Relaxed structures from a DFT study of one S atom on free-standing monolayer h-BN with a four-atom hole (one B and its three neighbours)

They can include metastable forms, forms that only their symmetry keeps from distorting, and reference structures, such as a clean host or a free molecule. Many lattices were held, and may come from another functional. Learned potentials proposed many of the starting structures, and made any amorphous part.

A sheet (35 B, 33 N and 1 S atoms), relaxed in r2SCAN+rVV10:
69
Lattice="14.9898 0 0 -7.4949 12.9816 0 0 0 14" pbc="T T F"
N -1.236 3.628 6.334
N 8.734 3.604 6.342
N 11.255 3.614 6.313
B -2.49 4.337 6.307
B 9.991 4.325 6.306
B -0.003 4.363 6.349
N -2.49 5.78 6.284
N 0.01 5.795 6.339
N 7.487 5.764 6.339
N 9.993 5.77 6.279
B -3.743 6.494 6.277
B -1.241 6.506 6.315
B 8.741 6.491 6.303
N -3.735 7.936 6.285
N -1.229 7.946 6.332
N 8.757 7.941 6.31
B -4.984 8.658 6.306
B -2.481 8.655 6.316
N -4.971 10.099 6.335
N -2.472 10.094 6.344
B 7.487 0.004 6.431
N 2.226 1.286 6.442
N 4.899 1.417 6.42
N 7.471 1.445 6.413
N 10.029 1.46 6.444
B 0.965 2.128 6.434
B 3.579 2.067 6.426
B 6.185 2.143 6.406
B -1.058 2.202 6.449
B 8.746 2.162 6.396
B 11.307 2.18 6.413
N 3.676 3.535 6.418
N 1.2 3.574 6.396
N 6.209 3.585 6.386
B 2.457 4.292 6.407
B 4.947 4.286 6.403
B 7.472 4.315 6.352
N 4.986 5.749 6.408
N 2.494 5.753 6.408
B 1.264 6.505 6.387
B 3.746 6.483 6.426
B 6.244 6.494 6.392
N 1.276 7.95 6.416
N 6.278 7.957 6.438
B 0.024 8.669 6.39
B 7.541 8.704 6.408
N 0.027 10.112 6.42
B -3.718 10.799 6.352
B -1.23 10.825 6.392
B -6.117 10.966 6.448
N -3.8 12.235 6.399
N -1.267 12.266 6.414
B -5.171 12.754 6.434
B -2.55 12.964 6.411
B 10.019 0.019 6.515
N 12.614 1.485 6.537
N 3.771 7.938 6.465
B 2.529 8.673 6.479
B 5.025 8.668 6.51
N 2.54 10.122 6.541
N 7.593 10.182 6.533
B 1.28 10.836 6.482
N 1.264 12.279 6.47
N 5.049 10.112 6.667
B 3.795 10.846 6.654
N 3.786 12.299 6.67
B 12.49 0.094 6.893
B 6.326 10.771 6.89
S 6.446 12.375 7.723
